Computed values

GeHfO8SiZr in Pmmm | PW91 | mean atomic volume: 11 Å³ per atom